With a tunnelling model on HSE06+SOC, we obtain for Si-site Ga at the junction of amorphous Ti$_{0.50}$Si$_{0.50}$ with Si (sample no. 6, layer 1, site no. 3, local environment: 4 Ti, 2 Si) a log10 of the specific contact resistance in Ω cm² of -8.33. With a tunnelling model on r²SCAN (VASP, relaxed, spin orbit: False), we obtain for an amorphous Ti$_{0.50}$Si$_{0.50}$ contact on Si (sample 15) with In in place of the Si atom at site 1 in the film (adjacent to 3 Ti and 3 Si) a log10 of the specific contact resistance in Ω cm² of -8.95. Calculations on S_Si at the a-Ti$_{0.50}$Si$_{0.50}$/Si contact (plane 2, site 1, 4 Si neighbours, sample 23) with a tunnelling model on HSE06+SOC yield a log10 of the specific contact resistance in Ω cm² of -9.35. Calculations on silicon contacted by amorphous Ti$_{0.50}$Si$_{0.50}$ (wide sample 1) with the Si atom at site 4 of plane 1 (first neighbours: 3 Ti, 3 Si) replaced by As with a tunnelling model on r²SCAN (VASP, relaxed, force limit: 0.01) yield a log10 of the specific contact resistance in Ω cm² of -9.37. With a tunnelling model on HSE06+SOC, we obtain for Sb for Si in plane 3 (site 3, with 4 Si as neighbours) at a contact of amorphous Ni0.50Si0.50 on Si, sample 4 a log10 of the specific contact resistance in Ω cm² of -9.30. With a tunnelling model on r²SCAN (VASP, relaxed, spin orbit: False), we obtain for B_Si at the a-Hf$_{0.50}$Si$_{0.50}$/Si contact (plane 3, site 1, 4 Si neighbours, sample 2) a log10 of the specific contact resistance in Ω cm² of -8.84. With a tunnelling model on r²SCAN (VASP, relaxed), we obtain for As for Si in plane 3 (site 1, with 2 Ge and 2 Si as neighbours) at a contact of amorphous Ti0.50(Si,Ge)0.50 on Si0.5Ge0.5, sample 9 a log10 of the specific contact resistance in Ω cm² of -9.43. Calculations on Si$_{0.5}$Ge$_{0.5}$ contacted by an amorphous Ti$_{0.50}$(Si,Ge)0.50 film containing gallium on germanium site 6 (adjacent to 1 Ti, 4 Ge and 1 Si, sample 11) with a tunnelling model on r²SCAN (VASP, unrelaxed) yield a log10 of the specific contact resistance in Ω cm² of -9.21. With a tunnelling model on r²SCAN (VASP, relaxed, k points: 6), we obtain for P for Si in plane 5 (site 1, with 4 Si as neighbours) at a contact of amorphous Ti0.50Si0.50 on Si, sample 17 a log10 of the specific contact resistance in Ω cm² of -9.53. Calculations on Sb for Si in plane 5 (site 1, with 3 Ge and 1 Si as neighbours) at a contact of amorphous Ti0.50(Si,Ge)0.50 on Si0.5Ge0.5, sample 16 with a tunnelling model on r²SCAN (VASP, relaxed, spin orbit: False) yield a log10 of the specific contact resistance in Ω cm² of -9.43. With a tunnelling model on r²SCAN (VASP, relaxed), we obtain for wide sample 3 of the Si$_{0.5}$Ge$_{0.5}$/amorphous Ti$_{0.50}$(Si,Ge)0.50 interface with P in place of Si at site 3 of layer 5 (surrounded by 1 Ge and 3 Si) a log10 of the specific contact resistance in Ω cm² of -9.33. With a tunnelling model on HSE06+SOC, we obtain for B_Si at the a-Ti$_{0.50}$Si$_{0.50}$/Si contact (plane 3, site 4, 4 Si neighbours, sample 14) a log10 of the specific contact resistance in Ω cm² of -8.91. Calculations on Sb in a void of the film (site 1, with 1 Ti and 8 Si as neighbours) at a contact of amorphous Ti0.50Si0.50 on Si, sample 25 with a tunnelling model on r²SCAN (VASP, relaxed, spin orbit: False) yield a log10 of the specific contact resistance in Ω cm² of -9.32. Calculations on Al_Si at the a-Ti$_{0.50}$Si$_{0.50}$/Si contact (plane 3, site 2, 4 Si neighbours, sample 26) with a tunnelling model on r²SCAN (VASP, relaxed) yield a log10 of the specific contact resistance in Ω cm² of -8.94. Calculations on As_Ge on the film side of the a-Ti$_{0.50}$Ge$_{0.50}$/Ge contact (sample 2, site 12, coordinated by 7 Ti) with a tunnelling model on HSE06+SOC yield a log10 of the specific contact resistance in Ω cm² of -9.06. Calculations on Si-site Sn at the junction of amorphous Ti$_{0.50}$Si$_{0.50}$ with Si (sample no. 9, layer 2, site no. 2, local environment: 2 Ti, 4 Si) with a tunnelling model on r²SCAN (VASP, relaxed, spin orbit: False) yield a log10 of the specific contact resistance in Ω cm² of -9.34. With a tunnelling model on r²SCAN (VASP, relaxed), we obtain for an amorphous Ti$_{0.62}$(Si,Ge)0.38 contact on Si$_{0.5}$Ge$_{0.5}$ (sample 4) with the Ge atom at site 3 of layer 1 (coordinated to 4 Ti, 1 Ge and 1 Si) replaced by S a log10 of the specific contact resistance in Ω cm² of -8.97.